Relaxed structures from a DFT study of acetylacetone (enol) adsorbed on hydroxylated monoclinic ZrO2(-111), with 2.3 terminal OH, 2.3 bridging OH and 2.3 H2O per nm²

They can include metastable forms and reference structures, such as a clean host or a free molecule. Learned potentials proposed many of the starting structures, and made any amorphous part.

A slab (C5H32O86Zr36), relaxed in r2SCAN+rVV10 with the first 54 atoms held:
159
Lattice="11.9703 0 0 -4.9808 11.1149 0 0 0 32" pbc="T T F"
H 5.86 0.413 5.001
H 0.212 4.119 5
H 6.529 7.819 5
H 2.756 1.686 5.136
H 9.077 5.382 5.142
H 3.428 9.094 5.138
O 3.111 2.58 5.241
H 2.304 3.185 5.204
O -2.541 6.278 5.242
H 8.622 6.88 5.203
O 3.781 9.988 5.242
H 2.974 10.592 5.203
O 6.649 0.411 5.551
O 0.999 4.117 5.552
O 7.317 7.815 5.551
H 7.423 2.475 5.791
H 1.771 6.178 5.792
H -3.879 9.885 5.791
O 7.936 3.178 6.227
O 2.284 6.881 6.227
O -3.366 10.587 6.227
O 10.723 0.509 6.805
O 5.073 4.215 6.805
O -0.578 7.92 6.805
O 4.259 0.51 6.94
O -1.391 4.214 6.941
O 4.928 7.92 6.941
Zr 9.599 2.321 7.351
Zr 3.822 2.596 7.441
Zr 3.949 6.026 7.35
Zr -1.828 6.301 7.441
Zr -1.702 9.731 7.35
Zr 4.492 10.006 7.441
O 8.315 0.715 7.514
O 2.665 4.42 7.515
O -2.986 8.125 7.513
Zr 6.312 0.16 7.612
O 1.773 2 7.566
Zr 0.662 3.865 7.612
O 8.094 5.705 7.568
Zr 6.982 7.569 7.612
O 2.442 9.41 7.565
Zr 0.514 0.441 7.912
Zr 6.833 4.146 7.912
Zr 1.183 7.851 7.912
O 5.869 2.146 8.228
O 0.219 5.851 8.228
O 6.539 9.556 8.228
O -0.573 2.288 8.497
O 5.747 5.994 8.497
O 0.096 9.698 8.497
O 8.567 3.174 8.825
O 2.917 6.88 8.825
O -2.733 10.584 8.825
O 3.769 2.896 9.496
O -1.878 6.591 9.492
O 4.436 10.281 9.492
O 6.67 0.201 9.875
O 1.026 3.902 9.882
O 7.338 7.606 9.892
O 0.221 0.328 10.045
O 0.888 7.74 10.046
O 6.539 4.046 10.051
Zr 5.513 2.05 10.403
Zr -0.129 5.742 10.398
Zr 6.184 9.449 10.398
O 4.245 0.458 10.653
Zr -0.256 2.341 10.658
O -1.395 4.158 10.666
Zr 6.055 6.055 10.717
O 4.921 7.866 10.7
Zr 0.411 9.753 10.651
O 9.733 1.732 10.811
Zr 8.588 3.549 10.832
O 4.082 5.443 10.847
Zr 2.939 7.259 10.848
O -1.568 9.139 10.831
Zr -2.71 10.965 10.84
Zr 8.465 0.158 11.062
Zr 2.822 3.849 11.087
Zr -2.826 7.553 11.069
O 1.784 1.851 11.441
O 8.119 5.554 11.438
O 2.451 9.266 11.438
O 7.305 2.011 11.602
O 1.666 5.705 11.613
O -3.994 9.402 11.622
O 4.573 3.013 11.991
O -1.08 6.695 11.982
O 5.257 10.441 11.972
O -0.269 2.654 12.696
O 0.398 10.102 12.677
O 6.086 6.357 12.767
O 8.913 3.592 12.989
O 3.26 7.33 13.039
O -2.403 11.007 12.988
O 8.109 0.069 13.184
O 2.428 3.713 13.233
O -3.181 7.433 13.225
Zr 7.848 5.419 13.547
Zr 1.502 1.734 13.585
Zr 2.14 9.177 13.572
Zr -3.646 9.412 13.834
O 5.66 1.449 13.921
Zr 7.657 2.01 13.873
Zr 2.027 5.711 13.859
O 0.903 7.593 13.909
O 0.263 0.155 14.003
O 6.6 3.884 14.048
O 0.024 5.157 13.971
Zr -1.13 6.993 14.024
O 6.305 8.853 13.951
Zr 5.176 10.729 14.002
Zr 4.514 3.293 14.05
Zr -1.27 3.565 14.168
Zr -0.619 10.985 14.157
Zr 4.968 7.325 14.269
O 4.074 5.305 14.441
O 9.712 1.674 14.57
O -1.613 9.087 14.554
O 3.899 9.206 14.63
O 3.25 1.661 14.685
O -2.37 5.372 14.68
O 0.401 2.71 15.279
O 6.952 6.531 15.34
O 1.05 10.136 15.264
H 7.395 7.4 15.642
H 0.924 3.401 15.717
H 1.572 10.87 15.658
O 7.306 1.51 15.897
O 1.734 5.553 15.93
O 7.957 8.885 15.895
H 6.638 6.037 16.194
O -0.412 7.049 16.237
H 5.911 2.444 16.268
O 5.137 3.072 16.26
H 0.413 6.468 16.271
O 4.6 7.197 16.342
H -0.079 7.956 16.299
H 6.618 9.98 16.284
O 5.875 10.641 16.264
H 11.289 0.386 16.36
H 8.097 1.52 16.444
H 2.549 5.591 16.442
H -3.204 8.855 16.417
H 5.509 3.894 16.648
H 2.473 8.419 17.265
O 6.294 5.258 17.405
H 3.815 9.535 17.368
C 4.369 7.504 17.557
C 3.403 8.621 17.803
C 5.794 5.688 18.488
C 4.947 6.807 18.619
H 3.198 8.768 18.861
H 5.759 3.873 19.585
H 4.649 7.09 19.619
C 6.127 4.893 19.721
H 7.212 4.826 19.82
H 5.698 5.311 20.628

A slab (C5H32O86Zr36), relaxed in r2SCAN+rVV10 with the first 54 atoms held:
159
Lattice="11.9703 0 0 -4.9808 11.1149 0 0 0 32" pbc="T T F"
H 5.86 0.413 5.001
H 0.212 4.119 5
H 6.529 7.819 5
H 2.756 1.686 5.136
H 9.077 5.382 5.142
H 3.428 9.094 5.138
O 3.111 2.58 5.241
H 2.304 3.185 5.204
O -2.541 6.278 5.242
H 8.622 6.88 5.203
O 3.781 9.988 5.242
H 2.974 10.592 5.203
O 6.649 0.411 5.551
O 0.999 4.117 5.552
O 7.317 7.815 5.551
H 7.423 2.475 5.791
H 1.771 6.178 5.792
H -3.879 9.885 5.791
O 7.936 3.178 6.227
O 2.284 6.881 6.227
O -3.366 10.587 6.227
O 10.723 0.509 6.805
O 5.073 4.215 6.805
O -0.578 7.92 6.805
O 4.259 0.51 6.94
O -1.391 4.214 6.941
O 4.928 7.92 6.941
Zr 9.599 2.321 7.351
Zr 3.822 2.596 7.441
Zr 3.949 6.026 7.35
Zr -1.828 6.301 7.441
Zr -1.702 9.731 7.35
Zr 4.492 10.006 7.441
O 8.315 0.715 7.514
O 2.665 4.42 7.515
O -2.986 8.125 7.513
Zr 6.312 0.16 7.612
O 1.773 2 7.566
Zr 0.662 3.865 7.612
O 8.094 5.705 7.568
Zr 6.982 7.569 7.612
O 2.442 9.41 7.565
Zr 0.514 0.441 7.912
Zr 6.833 4.146 7.912
Zr 1.183 7.851 7.912
O 5.869 2.146 8.228
O 0.219 5.851 8.228
O 6.539 9.556 8.228
O -0.573 2.288 8.497
O 5.747 5.994 8.497
O 0.096 9.698 8.497
O 8.567 3.174 8.825
O 2.917 6.88 8.825
O -2.733 10.584 8.825
O 3.766 2.871 9.492
O -1.881 6.602 9.496
O 4.441 10.295 9.492
O 6.668 0.196 9.891
O 1.02 3.906 9.875
O 7.346 7.607 9.882
O 0.219 0.33 10.046
O 6.54 4.034 10.044
O 0.889 7.751 10.052
Zr 5.515 2.039 10.398
Zr -0.137 5.755 10.403
Zr 6.191 9.447 10.398
O 4.252 0.456 10.7
Zr -0.258 2.343 10.651
O -1.405 4.163 10.652
Zr 6.064 6.047 10.658
O 4.926 7.863 10.667
Zr 0.405 9.759 10.717
O 9.733 1.73 10.83
Zr 8.59 3.555 10.839
O 4.082 5.438 10.81
Zr 2.938 7.254 10.832
O -1.568 9.148 10.848
Zr -2.711 10.964 10.848
Zr 8.475 0.143 11.068
Zr 2.815 3.863 11.062
Zr -2.828 7.554 11.087
O 1.782 1.856 11.439
O 8.104 5.556 11.441
O 2.469 9.259 11.438
O 7.307 1.992 11.621
O 1.655 5.716 11.602
O -3.985 9.41 11.613
O 4.588 3.032 11.972
O -1.077 6.718 11.992
O 5.24 10.4 11.982
O -0.271 2.693 12.677
O 6.051 6.359 12.696
O 0.436 10.062 12.767
O 8.899 3.597 12.987
O 3.263 7.297 12.989
O -2.389 11.034 13.039
O 8.12 0.023 13.225
O 2.458 3.773 13.185
O -3.222 7.418 13.233
Zr 2.198 9.124 13.546
Zr 1.471 1.767 13.572
Zr 7.822 5.439 13.584
Zr 7.655 2.002 13.833
O 0.234 0.183 13.909
O 0.01 5.154 13.921
Zr 2.007 5.715 13.873
Zr -3.623 9.416 13.859
O 5.636 1.444 13.951
Zr 4.507 3.319 14.002
O 6.583 3.861 14.003
O 0.95 7.589 14.048
O 6.345 8.862 13.971
Zr 5.19 10.698 14.024
Zr -1.136 6.999 14.05
Zr -1.288 3.575 14.157
Zr 5.05 7.27 14.168
Zr -0.682 11.03 14.269
O -1.577 9.01 14.442
O 9.689 1.677 14.554
O 3.23 1.796 14.63
O 4.062 5.379 14.57
O -2.4 5.367 14.685
O 3.95 9.077 14.68
O 0.381 2.727 15.264
O 6.721 6.415 15.279
O 1.303 10.236 15.34
H 1.746 11.105 15.641
H 0.903 3.461 15.658
H 7.244 7.106 15.717
O 7.288 1.476 15.895
O 1.656 5.215 15.897
O -3.916 9.259 15.93
H 0.99 9.742 16.194
O 5.908 10.753 16.237
H 11.222 0.545 16.298
H 5.949 2.57 16.284
O 5.205 3.231 16.264
H 0.261 6.15 16.269
O -0.513 6.778 16.261
H 6.733 10.173 16.271
O -1.046 10.903 16.344
H 8.097 1.445 16.417
H 5.638 4.091 16.36
H 2.447 5.226 16.444
H -3.101 9.297 16.442
H -0.14 7.6 16.647
H 1.806 1.007 17.273
H 3.148 2.124 17.365
O 0.648 8.962 17.404
C 3.704 0.094 17.558
C 2.739 1.211 17.805
C 0.149 9.392 18.488
C -0.7 10.51 18.619
H 2.538 1.362 18.864
H 0.131 7.575 19.581
H -0.997 10.793 19.619
C 0.487 8.599 19.72
H 1.572 8.544 19.822
H 0.051 9.011 20.627

A slab (C5H32O86Zr36), relaxed in r2SCAN+rVV10 with the first 54 atoms held:
159
Lattice="11.9703 0 0 -4.9808 11.1149 0 0 0 32" pbc="T T F"
H 5.86 0.413 5.001
H 0.212 4.119 5
H 6.529 7.819 5
H 2.756 1.686 5.136
H 9.077 5.382 5.142
H 3.428 9.094 5.138
O 3.111 2.58 5.241
H 2.304 3.185 5.204
O -2.541 6.278 5.242
H 8.622 6.88 5.203
O 3.781 9.988 5.242
H 2.974 10.592 5.203
O 6.649 0.411 5.551
O 0.999 4.117 5.552
O 7.317 7.815 5.551
H 7.423 2.475 5.791
H 1.771 6.178 5.792
H -3.879 9.885 5.791
O 7.936 3.178 6.227
O 2.284 6.881 6.227
O -3.366 10.587 6.227
O 10.723 0.509 6.805
O 5.073 4.215 6.805
O -0.578 7.92 6.805
O 4.259 0.51 6.94
O -1.391 4.214 6.941
O 4.928 7.92 6.941
Zr 9.599 2.321 7.351
Zr 3.822 2.596 7.441
Zr 3.949 6.026 7.35
Zr -1.828 6.301 7.441
Zr -1.702 9.731 7.35
Zr 4.492 10.006 7.441
O 8.315 0.715 7.514
O 2.665 4.42 7.515
O -2.986 8.125 7.513
Zr 6.312 0.16 7.612
O 1.773 2 7.566
Zr 0.662 3.865 7.612
O 8.094 5.705 7.568
Zr 6.982 7.569 7.612
O 2.442 9.41 7.565
Zr 0.514 0.441 7.912
Zr 6.833 4.146 7.912
Zr 1.183 7.851 7.912
O 5.869 2.146 8.228
O 0.219 5.851 8.228
O 6.539 9.556 8.228
O -0.573 2.288 8.497
O 5.747 5.994 8.497
O 0.096 9.698 8.497
O 8.567 3.174 8.825
O 2.917 6.88 8.825
O -2.733 10.584 8.825
O 3.778 2.915 9.49
O -1.866 6.617 9.487
O 4.441 10.308 9.489
O 6.675 0.204 9.869
O 1.033 3.909 9.883
O 7.344 7.614 9.883
O 0.22 0.335 10.046
O 0.888 7.744 10.047
O 6.535 4.042 10.055
Zr 5.521 2.044 10.392
Zr -0.128 5.75 10.398
Zr 6.189 9.452 10.39
O 4.24 0.452 10.606
O -1.402 4.158 10.614
O 4.916 7.868 10.644
Zr 0.404 9.76 10.643
Zr -0.258 2.353 10.657
Zr 6.063 6.059 10.707
O 9.744 1.737 10.85
Zr 8.588 3.562 10.839
Zr 2.952 7.266 10.849
Zr -2.712 10.969 10.843
O 4.095 5.44 10.883
O -1.556 9.141 10.872
Zr 8.465 0.164 11.066
Zr 2.822 3.849 11.079
Zr -2.831 7.552 11.068
O 1.785 1.859 11.433
O 8.12 5.57 11.422
O 2.443 9.279 11.421
O 7.312 2.002 11.6
O 1.681 5.716 11.612
O -3.996 9.413 11.614
O 4.535 2.922 11.989
O -1.112 6.633 11.984
O 5.235 10.408 11.971
O -0.221 2.764 12.688
O 6.093 6.436 12.731
O 0.436 10.206 12.68
O 8.955 3.616 12.99
O -2.375 11.04 12.995
O 3.324 7.414 13.07
O 8.125 0.064 13.221
O 2.449 3.743 13.243
O -3.176 7.466 13.221
Zr 2.115 9.183 13.526
Zr 1.529 1.766 13.567
Zr 7.839 5.456 13.556
O 0.872 7.616 13.679
O 6.549 3.892 13.756
Zr 2.056 5.762 13.843
Zr -3.642 9.431 13.847
O 0.252 0.197 13.87
Zr 7.696 2.063 13.868
Zr 4.539 3.303 14.02
Zr -1.128 7.024 14.021
O 6.281 8.893 14.016
Zr 5.223 10.781 13.984
O 5.725 1.462 14.118
O 0.084 5.185 14.103
Zr -1.25 3.605 14.176
Zr -0.606 11.01 14.185
Zr 5.07 7.255 14.339
O 4.106 5.324 14.426
O 9.767 1.663 14.508
O -1.606 9.114 14.518
O 3.265 1.683 14.703
O -2.348 5.407 14.666
O 3.848 9.234 14.807
O 6.883 6.386 15.236
O 0.388 2.644 15.292
O 0.989 9.977 15.263
H 7.37 7.098 15.685
H 0.926 3.258 15.808
H 3.638 9.31 15.815
O 7.611 2.535 15.895
O 1.896 6.046 15.892
O -3.964 9.166 15.917
H 1.541 10.243 16.017
H -0.066 8.215 16.124
H 6.187 3.078 16.242
O 5.255 3.484 16.203
H 0.559 6.777 16.197
O -0.328 7.279 16.15
O 5.913 10.756 16.216
H 11.269 0.53 16.304
H 5.401 4.437 16.284
H 6.702 10.133 16.26
H 2.704 6.267 16.371
H -3.159 9.168 16.443
H 8.258 2.146 16.486
O 4.562 7.33 16.463
O 3.044 9.708 17.107
H 6.572 6.12 17.603
C 4.871 7.411 17.706
C 3.512 9.456 18.247
H 5.137 5.395 18.315
C 5.73 6.315 18.268
C 4.403 8.404 18.56
H 8.539 0.228 19.212
H 6.087 6.542 19.27
H 2.002 10.534 19.299
C 3.078 10.371 19.361
H 4.722 8.336 19.591
H 3.342 9.998 20.348

A slab (C5H32O86Zr36), relaxed in r2SCAN+rVV10 with the first 54 atoms held:
159
Lattice="11.9703 0 0 -4.9808 11.1149 0 0 0 32" pbc="T T F"
H 5.86 0.413 5.001
H 0.212 4.119 5
H 6.529 7.819 5
H 2.756 1.686 5.136
H 9.077 5.382 5.142
H 3.428 9.094 5.138
O 3.111 2.58 5.241
H 2.304 3.185 5.204
O -2.541 6.278 5.242
H 8.622 6.88 5.203
O 3.781 9.988 5.242
H 2.974 10.592 5.203
O 6.649 0.411 5.551
O 0.999 4.117 5.552
O 7.317 7.815 5.551
H 7.423 2.475 5.791
H 1.771 6.178 5.792
H -3.879 9.885 5.791
O 7.936 3.178 6.227
O 2.284 6.881 6.227
O -3.366 10.587 6.227
O 10.723 0.509 6.805
O 5.073 4.215 6.805
O -0.578 7.92 6.805
O 4.259 0.51 6.94
O -1.391 4.214 6.941
O 4.928 7.92 6.941
Zr 9.599 2.321 7.351
Zr 3.822 2.596 7.441
Zr 3.949 6.026 7.35
Zr -1.828 6.301 7.441
Zr -1.702 9.731 7.35
Zr 4.492 10.006 7.441
O 8.315 0.715 7.514
O 2.665 4.42 7.515
O -2.986 8.125 7.513
Zr 6.312 0.16 7.612
O 1.773 2 7.566
Zr 0.662 3.865 7.612
O 8.094 5.705 7.568
Zr 6.982 7.569 7.612
O 2.442 9.41 7.565
Zr 0.514 0.441 7.912
Zr 6.833 4.146 7.912
Zr 1.183 7.851 7.912
O 5.869 2.146 8.228
O 0.219 5.851 8.228
O 6.539 9.556 8.228
O -0.573 2.288 8.497
O 5.747 5.994 8.497
O 0.096 9.698 8.497
O 8.567 3.174 8.825
O 2.917 6.88 8.825
O -2.733 10.584 8.825
O 3.769 2.897 9.496
O -1.877 6.592 9.492
O 4.436 10.282 9.492
O 6.671 0.201 9.875
O 1.026 3.902 9.882
O 7.338 7.606 9.891
O 0.221 0.329 10.045
O 0.888 7.741 10.046
O 6.539 4.046 10.051
Zr 5.514 2.05 10.403
Zr -0.128 5.743 10.398
Zr 6.185 9.45 10.397
O 4.246 0.459 10.652
Zr -0.255 2.342 10.658
O -1.395 4.158 10.665
Zr 6.055 6.055 10.717
O 4.922 7.866 10.699
Zr 0.412 9.754 10.652
O 9.733 1.733 10.812
Zr 8.589 3.549 10.832
O 4.083 5.444 10.848
Zr 2.94 7.26 10.848
O -1.567 9.14 10.832
Zr -2.71 10.966 10.839
Zr 8.465 0.158 11.063
Zr 2.823 3.849 11.086
Zr -2.825 7.553 11.068
O 1.785 1.851 11.441
O 8.12 5.555 11.437
O 2.452 9.267 11.439
O 7.306 2.011 11.602
O 1.666 5.705 11.612
O -3.993 9.403 11.621
O 4.574 3.013 11.991
O -1.08 6.694 11.982
O 5.257 10.441 11.973
O -0.267 2.656 12.696
O 0.401 10.105 12.677
O 6.088 6.36 12.766
O 8.915 3.593 12.989
O 3.262 7.332 13.039
O -2.4 11.008 12.987
O 8.11 0.069 13.186
O 2.429 3.714 13.233
O -3.179 7.434 13.224
Zr 7.849 5.421 13.546
Zr 1.504 1.735 13.584
Zr 2.142 9.178 13.572
Zr -3.644 9.413 13.832
O 5.662 1.451 13.924
Zr 7.659 2.011 13.874
Zr 2.028 5.713 13.858
O 0.903 7.595 13.904
O 0.264 0.157 14
Zr 4.516 3.295 14.05
O 6.601 3.886 14.046
O 0.026 5.158 13.974
Zr -1.128 6.994 14.024
O 6.307 8.854 13.953
Zr 5.178 10.729 14.002
Zr -1.269 3.566 14.168
Zr -0.617 10.987 14.158
Zr 4.97 7.324 14.27
O 4.076 5.306 14.437
O 9.714 1.675 14.57
O -1.611 9.088 14.553
O 3.901 9.206 14.634
O 3.252 1.663 14.685
O -2.369 5.373 14.68
O 0.402 2.708 15.279
O 6.955 6.536 15.336
O 1.052 10.137 15.265
H 7.399 7.404 15.637
H 0.926 3.397 15.72
H 1.573 10.871 15.66
O 7.308 1.518 15.899
O 1.74 5.564 15.929
O 7.96 8.891 15.895
H 6.652 6.035 16.194
O -0.408 7.053 16.235
H 5.914 2.459 16.273
O 5.139 3.086 16.262
H 0.419 6.475 16.268
O 4.591 7.18 16.346
H -0.077 7.961 16.296
H 6.627 9.988 16.283
O 5.882 10.648 16.263
H 11.295 0.395 16.355
H 8.099 1.529 16.446
H 2.558 5.614 16.435
H -3.201 8.86 16.417
H 5.507 3.908 16.649
H 2.51 8.425 17.332
H 3.847 9.551 17.333
O 6.336 5.268 17.404
C 4.424 7.53 17.56
C 3.463 8.649 17.816
C 5.896 5.75 18.492
C 5.059 6.876 18.617
H 3.308 8.831 18.878
H 4.812 7.201 19.618
H 5.959 3.978 19.659
C 6.3 5.013 19.74
H 7.39 4.983 19.797
H 5.896 5.456 20.648

A slab (C5H32O86Zr36), relaxed in r2SCAN+rVV10 with the first 54 atoms held:
159
Lattice="11.9703 0 0 -4.9808 11.1149 0 0 0 32" pbc="T T F"
H 5.86 0.413 5.001
H 0.212 4.119 5
H 6.529 7.819 5
H 2.756 1.686 5.136
H 9.077 5.382 5.142
H 3.428 9.094 5.138
O 3.111 2.58 5.241
H 2.304 3.185 5.204
O -2.541 6.278 5.242
H 8.622 6.88 5.203
O 3.781 9.988 5.242
H 2.974 10.592 5.203
O 6.649 0.411 5.551
O 0.999 4.117 5.552
O 7.317 7.815 5.551
H 7.423 2.475 5.791
H 1.771 6.178 5.792
H -3.879 9.885 5.791
O 7.936 3.178 6.227
O 2.284 6.881 6.227
O -3.366 10.587 6.227
O 10.723 0.509 6.805
O 5.073 4.215 6.805
O -0.578 7.92 6.805
O 4.259 0.51 6.94
O -1.391 4.214 6.941
O 4.928 7.92 6.941
Zr 9.599 2.321 7.351
Zr 3.822 2.596 7.441
Zr 3.949 6.026 7.35
Zr -1.828 6.301 7.441
Zr -1.702 9.731 7.35
Zr 4.492 10.006 7.441
O 8.315 0.715 7.514
O 2.665 4.42 7.515
O -2.986 8.125 7.513
Zr 6.312 0.16 7.612
O 1.773 2 7.566
Zr 0.662 3.865 7.612
O 8.094 5.705 7.568
Zr 6.982 7.569 7.612
O 2.442 9.41 7.565
Zr 0.514 0.441 7.912
Zr 6.833 4.146 7.912
Zr 1.183 7.851 7.912
O 5.869 2.146 8.228
O 0.219 5.851 8.228
O 6.539 9.556 8.228
O -0.573 2.288 8.497
O 5.747 5.994 8.497
O 0.096 9.698 8.497
O 8.567 3.174 8.825
O 2.917 6.88 8.825
O -2.733 10.584 8.825
O 3.771 2.896 9.499
O -1.879 6.597 9.492
O 4.44 10.301 9.494
O 6.673 0.198 9.88
O 1.025 3.903 9.881
O 7.343 7.608 9.878
O 0.223 0.335 10.048
O 6.541 4.038 10.049
O 0.891 7.743 10.048
Zr 5.512 2.047 10.408
Zr -0.13 5.746 10.402
Zr 6.186 9.45 10.398
O 4.249 0.459 10.661
Zr -0.255 2.345 10.659
O -1.401 4.162 10.661
Zr 6.063 6.049 10.661
O 4.919 7.867 10.665
Zr 0.414 9.753 10.659
O 9.736 1.733 10.835
Zr 8.589 3.554 10.844
O 4.086 5.44 10.835
Zr 2.937 7.256 10.849
O -1.566 9.146 10.836
Zr -2.711 10.968 10.843
Zr 8.47 0.149 11.075
Zr 2.823 3.857 11.09
Zr -2.827 7.557 11.072
O 8.107 5.563 11.446
O 2.459 9.265 11.449
O 1.791 1.861 11.451
O 7.309 1.996 11.615
O 1.661 5.702 11.614
O -3.993 9.406 11.611
O 4.572 3.011 12
O -1.082 6.71 11.98
O 5.242 10.415 11.985
O -0.252 2.689 12.69
O 6.057 6.387 12.694
O 0.419 10.104 12.687
O 8.91 3.602 12.999
O 3.26 7.309 13.014
O -2.392 11.015 12.995
O 8.119 0.037 13.232
O -3.182 7.452 13.233
O 2.467 3.752 13.255
Zr 1.504 1.751 13.588
Zr 7.82 5.45 13.584
Zr 2.169 9.159 13.588
Zr -3.631 9.435 13.849
O 0.248 0.186 13.943
Zr 7.669 2.016 13.864
O 0.007 5.169 13.934
Zr 2.018 5.73 13.891
O 0.909 7.603 13.94
O 5.663 1.466 13.951
O 6.576 3.885 13.978
Zr -1.14 7.004 14.029
O 6.331 8.88 13.961
Zr 5.184 10.707 14.024
Zr 4.521 3.306 14.062
Zr -1.273 3.579 14.157
Zr 5.049 7.275 14.179
Zr -0.604 10.989 14.159
O 9.72 1.674 14.554
O 4.074 5.382 14.577
O -1.589 9.092 14.554
O 3.257 1.676 14.684
O -2.391 5.386 14.692
O 3.932 9.099 14.702
O 6.779 6.467 15.232
O 0.397 2.725 15.276
O 1.078 10.15 15.27
H 7.278 7.216 15.609
H 0.909 3.423 15.721
H 1.589 10.887 15.662
O 7.332 1.617 15.914
O 1.61 5.515 15.927
O -3.968 9.154 15.928
H 0.351 6.37 16.232
O -0.477 6.981 16.231
H 11.252 0.52 16.312
H 5.988 2.537 16.284
O 5.166 3.109 16.261
H 6.727 10.137 16.26
O 5.915 10.736 16.255
H 8.133 1.616 16.447
H -0.127 7.872 16.363
H -3.143 9.177 16.423
H 2.292 5.718 16.584
H 5.404 3.936 16.709
H 2.368 8.822 17.142
H 7.978 5.688 17.471
H 3.817 9.764 17.57
C 3.196 8.914 17.846
O 3.36 6.54 17.89
C 3.982 7.645 17.883
C 5.4 7.672 17.947
H 5.929 8.612 17.938
H 4.451 5.616 17.995
C 6.103 6.487 18.048
O 5.464 5.338 18.055
H 8.044 7.369 18.05
C 7.575 6.398 18.195
H 2.769 9.083 18.84
H 7.813 6.027 19.195

A slab (C5H32O86Zr36), relaxed in r2SCAN+rVV10 with the first 54 atoms held:
159
Lattice="11.9703 0 0 -4.9808 11.1149 0 0 0 32" pbc="T T F"
H 5.86 0.413 5.001
H 0.212 4.119 5
H 6.529 7.819 5
H 2.756 1.686 5.136
H 9.077 5.382 5.142
H 3.428 9.094 5.138
O 3.111 2.58 5.241
H 2.304 3.185 5.204
O -2.541 6.278 5.242
H 8.622 6.88 5.203
O 3.781 9.988 5.242
H 2.974 10.592 5.203
O 6.649 0.411 5.551
O 0.999 4.117 5.552
O 7.317 7.815 5.551
H 7.423 2.475 5.791
H 1.771 6.178 5.792
H -3.879 9.885 5.791
O 7.936 3.178 6.227
O 2.284 6.881 6.227
O -3.366 10.587 6.227
O 10.723 0.509 6.805
O 5.073 4.215 6.805
O -0.578 7.92 6.805
O 4.259 0.51 6.94
O -1.391 4.214 6.941
O 4.928 7.92 6.941
Zr 9.599 2.321 7.351
Zr 3.822 2.596 7.441
Zr 3.949 6.026 7.35
Zr -1.828 6.301 7.441
Zr -1.702 9.731 7.35
Zr 4.492 10.006 7.441
O 8.315 0.715 7.514
O 2.665 4.42 7.515
O -2.986 8.125 7.513
Zr 6.312 0.16 7.612
O 1.773 2 7.566
Zr 0.662 3.865 7.612
O 8.094 5.705 7.568
Zr 6.982 7.569 7.612
O 2.442 9.41 7.565
Zr 0.514 0.441 7.912
Zr 6.833 4.146 7.912
Zr 1.183 7.851 7.912
O 5.869 2.146 8.228
O 0.219 5.851 8.228
O 6.539 9.556 8.228
O -0.573 2.288 8.497
O 5.747 5.994 8.497
O 0.096 9.698 8.497
O 8.567 3.174 8.825
O 2.917 6.88 8.825
O -2.733 10.584 8.825
O 3.769 2.891 9.492
O -1.882 6.58 9.485
O 4.439 10.303 9.494
O 6.678 0.204 9.882
O 1.013 3.897 9.884
O 7.345 7.595 9.876
O 6.543 4.032 10.047
O 0.892 7.747 10.045
O 0.22 0.345 10.051
Zr 5.517 2.046 10.4
Zr -0.129 5.742 10.392
Zr 6.189 9.447 10.389
O 4.245 0.464 10.643
Zr 0.411 9.758 10.65
Zr -0.265 2.353 10.72
O -1.4 4.157 10.7
Zr 6.063 6.036 10.654
O 4.924 7.86 10.658
O 9.733 1.727 10.842
O 4.084 5.434 10.82
Zr 2.94 7.255 10.84
O -1.564 9.152 10.834
Zr -2.719 10.983 10.836
Zr 8.598 3.537 10.861
Zr -2.827 7.566 11.05
Zr 8.472 0.146 11.084
Zr 2.815 3.855 11.071
O 2.467 9.27 11.445
O 1.772 1.873 11.459
O 8.12 5.533 11.457
O 7.31 2.002 11.63
O 1.655 5.696 11.599
O -3.991 9.421 11.585
O 4.566 3.007 11.981
O -1.072 6.717 11.956
O 5.246 10.396 11.976
O 6.059 6.354 12.681
O 0.433 10.148 12.668
O -0.302 2.647 12.781
O 3.27 7.274 12.98
O -2.399 11.025 12.983
O 8.946 3.554 13.115
O 2.467 3.761 13.232
O -3.186 7.479 13.168
O 8.165 0.06 13.251
Zr 1.462 1.748 13.597
Zr 7.821 5.452 13.578
Zr 2.167 9.161 13.561
O 0.917 7.618 13.826
Zr -3.622 9.423 13.834
O 5.658 1.476 13.925
Zr 7.624 2.016 13.898
Zr 2.031 5.734 13.86
O 6.342 8.813 13.887
O 0.254 0.126 13.992
Zr 4.497 3.301 14.024
O 6.562 3.886 13.953
O 0.02 5.215 14.004
Zr -1.132 7.073 13.977
Zr 5.226 10.579 14.023
Zr -0.619 11.005 14.134
Zr 5.042 7.232 14.158
Zr -1.254 3.705 14.354
O -1.575 9.118 14.512
O 4.075 5.361 14.564
O -2.388 5.537 14.618
O 3.917 9.029 14.646
O 9.749 1.552 14.728
O 3.264 1.686 14.679
O 0.507 2.737 15.235
O 6.747 6.438 15.258
O 1.05 10.124 15.255
H 7.257 7.197 15.621
H 9.824 1.564 15.713
H 1.559 10.825 15.701
O 7.277 1.71 15.935
H 0.975 3.229 15.918
O 1.744 5.753 15.933
O -3.92 8.921 15.868
O 5.189 3.272 16.245
H 0.475 6.651 16.23
O -0.357 7.231 16.176
H -0.024 8.142 16.181
O 5.796 10.234 16.205
H 5.986 2.653 16.28
H 6.7 9.844 16.316
O 10.104 3.601 16.405
H 5.56 4.157 16.363
H -3.102 8.887 16.373
H 2.536 5.748 16.475
H 8.01 1.647 16.564
H 5.557 10.884 16.903
H 8.51 5.718 17.021
O 9.706 1.09 17.444
H -1.793 6.063 17.413
C 9.63 3.998 17.526
C 9.323 5.451 17.702
C 9.568 1.727 18.526
C 9.404 3.123 18.59
H 9.024 5.675 18.724
H 9.125 3.557 19.539
H 8.82 0.123 19.718
C 9.557 0.924 19.799
H 10.534 0.448 19.917
H 9.351 1.53 20.679
